Calculated properties

compound, space group, method, remark, result
orthorhombic intermetallic Au8ZnIn2, Immm, r2SCAN meta-GGA, -, ρ × λ (worst axis) 15.4 ×10⁻¹⁶ Ω m²
Cs6AgAu2I3, C2/m, r2SCAN+rVV10, -, ⟨V_Bader⟩(Cs) 42.2 Å³; ⟨V_Bader⟩(Ag) 55.8 Å³; ⟨V_Bader⟩(Au) 53.2 Å³; ⟨V_Bader⟩(I) 63.3 Å³
trigonal strontium manganese tantalum oxide (Sr3MnTa2O9), P-3m1, r2SCAN+U, -, net spin moment 0.00 Bohr magnetons per atom
monoclinic K2Cr2AsSe6, C2/m, r2SCAN+rVV10 shifted to the HSE06 gap, -, calculated excess of the optical onset over the energy gap 0.49 eV; energy at which direct absorption first reaches 10 per micrometre 2.10 eV; optical absorption coefficient for vertical transitions at a wavelength of 589 nm 10 per μm; η_max of an ideal 0.5 μm thick solar cell (direct transitions only) 12.5 %
triclinic C18H16CdN14O2, P-1, r2SCAN+rVV10 shifted to the HSE06 gap, -, "refractive index at 589 nm for light polarized at 37° to a 1.58; RI at 589 nm (vibration direction 45° from b) 1.92; refractive index n for 589 nm light polarised in a different direction, also at 45° to [010] 2.18"
orthorhombic BaLaAgTeSe2, Cmcm, r2SCAN+rVV10, -, splitting of the top two valence bands 0.05 eV
tetragonal intermetallic Ti2FeGa2, I41/amd, r2SCAN meta-GGA, -, Im ε_inter at ħω = 3 eV 19; Im ε_inter at ħω = 5 eV 8.6
monoclinic mercury protactinium iodide (HgPaI6), C2/m, HSE06 hybrid DFT, -, calculated Eg^dir 1.63 eV
monoclinic actinium scandium indium oxide (Ac2ScInO6), P21/c, r2SCAN shifted to the HSE06 gap, -, energy at which direct absorption first reaches 1 per micrometre 5.86 eV; calculated excess of the optical onset over the energy gap 0.38 eV; energy at which direct absorption first reaches 10 per micrometre 6.30 eV; optical absorption coefficient for vertical transitions at a wavelength of 589 nm 0.00 per μm; η_max of an ideal 0.5 μm thick solar cell (direct transitions only) 0.0 %
monoclinic C11H10N2O3, P21/m, r2SCAN+rVV10, -, formation energy from the elements -0.18 eV per atom
triclinic CaCl2·4H2O, P-1, r2SCAN+rVV10, -, 44 component of the elastic stiffness tensor in Voigt notation 17.9 GPa; 55 component of the elastic stiffness tensor in Voigt notation 11.6 GPa; 66 component of the elastic stiffness tensor in Voigt notation 12.4 GPa; 14 component of the elastic stiffness tensor in Voigt notation 2.3 GPa; 15 component of the elastic stiffness tensor in Voigt notation 6.5 GPa; 16 component of the elastic stiffness tensor in Voigt notation 5.9 GPa
Y5CuAl4, P4/mmm, r2SCAN meta-GGA, "metallic, and in good metals electrons carry most of the heat", bulk modulus divided by modulus of rigidity 2.08; longitudinal sound velocity 4.97 km s⁻¹; shear wave velocity 2.69 km s⁻¹; mean sound velocity vm 3.00 km s⁻¹; Debye temperature TD 315 K; κ_min 0.71 W m⁻¹ K⁻¹